monoclinic Sc5Pd4Ge6 (scandium palladium germanide) in C2/m, No. 12, Ne_i^{0} defect, 30-atom supercell, referenced to the pure elements | BEEF-vdW (remark: doubtful: it includes the strain energy of another functional's geometry) | E_form 3.14 eV
SnGe5Si8 in Cm, neutral Ge vacancy (next to 3 Si and 1 Sn), 42-atom cell, from the pure elements | DFT (LDA) (remark: doubtful: it includes the strain energy of another functional's geometry) | E_form 2.11 eV
cubic CaLaAuGe (calcium lanthanum gold germanide) in F-43m, No. 216, B_i^{0} defect, 32-atom supercell, referenced to the pure elements | DFT-r2SCAN | E_form 1.80 eV
monoclinic ZrPdGe (zirconium palladium germanide) in P21/m, No. 11, V_Zr^{0} defect (next to 5 Ge, 6 Pd and 4 Zr), 36-atom supercell, referenced to the pure elements | DFT-PBEsol | E_form 3.41 eV
monoclinic ordered Ge0.875Si0.125 in Pm, No. 6, V_Ge^{0} defect (site 2 of 7), Si-rich environment, 32 atoms per supercell | DFT-PBEsol | E_form 2.42 eV
PbCdSn2Te4 in P2/m, neutral Sn vacancy (site 1 of 2), 32-atom cell, from the pure elements | r2SCAN+rVV10+SOC (remark: doubtful: it includes the strain energy of another functional's geometry) | E_form 0.81 eV
monoclinic Ga6As5Sb in Pm, No. 6, V_Ga^{0} defect (site 6 of 6), 48-atom supercell, referenced to the pure elements | r2SCAN+D3(BJ)-ATM (remark: doubtful) | E_form 3.10 eV
hexagonal ordered TiPdIn0.5Ga0.5 in P-6m2, No. 187, V_In^{0} defect, 36-atom supercell, referenced to the pure elements | optB86b-vdW (remark: doubtful: it includes the strain energy of another functional's geometry) | E_form 1.19 eV
ordered HfS1.75Se0.25, V_S^{0} defect (site 2 of 7) in a sheet, 36-atom supercell, referenced to the pure elements | DFT-HSE06 (remark: doubtful: it includes the strain energy of another functional's geometry) | E_form 4.16 eV
tetragonal La2AsSe in I41/amd, No. 141, V_La^{0} defect, 32-atom supercell, referenced to the pure elements | DFT (LDA) (remark: doubtful: it includes the strain energy of another functional's geometry) | E_form 3.85 eV
Ga7As5Sb2 in Cm, neutral Sb vacancy (site 2 of 2), 42-atom cell, from the pure elements | r2SCAN+rVV10 (remark: doubtful: it includes the strain energy of another functional's geometry) | E_form 2.68 eV
HfFeIr2Co2Ga2 in P-4m2, neutral Hf-on-Ir antisite, 32-atom cell, from the pure elements | SevenNet-l3i5 (machine-learned potential) | E_form 1.46 eV
hexagonal intermetallic La6CoZn2 in P-62m, No. 189, V_La^{0} defect (14-fold site), 27-atom supercell, referenced to the pure elements | DFT-r2SCAN | E_form 1.34 eV
orthorhombic TiZr2GeO8 in C222, No. 21, Zr_Ti^{0} defect, 48-atom supercell, referenced to the pure elements | DFT-HSE06 (remark: doubtful: it includes the strain energy of another functional's geometry) | E_form -1.07 eV
tetragonal intermetallic Sr2In in I4/mmm, No. 139, V_Sr^{0} defect, In-rich environment, 27 atoms per supercell | DFT-PBEsol | E_form 1.10 eV
tetragonal potassium tetrafluoroargentate in I4/mcm, No. 140, V_Ag^{0} defect, 24-atom supercell, referenced to the pure elements | MACE-MPA-0 (machine-learned potential) | E_form 5.67 eV